{"compound": "NbPd₆Au", "space_group": "#123", "system": "(100)-oriented surface, top layer 4 Pd, then NbPd₂Au", "method": "r2SCAN meta-GGA", "work function φ [eV]": 4.84}
{"compound": "Zr2TaC2", "space_group": "C2/c", "system": "(10-1) surface, ending in Zr2TaC2 over Zr2TaC2", "method": "r2SCAN meta-GGA", "work function φ [eV]": 3.51}
{"compound": "Mg₂Cu", "space_group": "#70", "system": "(010)-oriented surface, top layer Mg, then Mg₂Cu₂", "method": "r2SCAN meta-GGA", "work function φ [eV]": 3.79}
{"compound": "Y₃Mg₂Ir₂PtZn", "space_group": "#38", "system": "(001)-oriented surface, top layer a half layer of Zn, then 2 Mg", "method": "r2SCAN meta-GGA", "work function φ [eV]": 3.68}
{"compound": "CdIn4Sb4S", "space_group": "R3m", "system": "(10-11) surface, ending in In over S", "method": "r2SCAN+rVV10", "work function φ [eV]": 4.95}
{"compound": "MnFe₂AuN", "space_group": "#123", "system": "(101)-oriented surface, top layer FeAuN, then MnFe", "method": "r2SCAN meta-GGA", "work function φ [eV]": 4.30}
{"compound": "Co₄Ga₃Al", "space_group": "#123", "system": "(100)-oriented surface, top layer 4 Co, then Ga₃Al", "method": "r2SCAN meta-GGA", "work function φ [eV]": 4.40}
{"compound": "BaPtAsO6", "space_group": "P312", "system": "(10-10) surface, ending in half a plane of BaO2 over As", "method": "r2SCAN meta-GGA", "work function φ [eV]": 5.23}
{"compound": "Sc₆MnSb₂", "space_group": "#189", "system": "(0001)-oriented surface, top layer Sc₃Mn, then Sc₃Sb₂", "method": "r2SCAN meta-GGA", "work function φ [eV]": 3.37}
{"compound": "La₃ZrSb₅", "space_group": "#193", "system": "(112̄0)-oriented surface, top layer Sb, then 2 La", "method": "r2SCAN+rVV10", "work function φ [eV]": 3.51}
{"compound": "La14MgIn", "space_group": "P4/mmm", "system": "(100) surface, ending in 4 La over La3In", "method": "r2SCAN meta-GGA", "work function φ [eV]": 2.94}
{"compound": "alpha-elemental tin", "system": "(100)-oriented surface, top layer Sn, then Sn", "method": "r2SCAN meta-GGA", "work function φ [eV]": 4.36, "measured": "Sn (I41/amd): work function 4.4 eV ((100) face)"}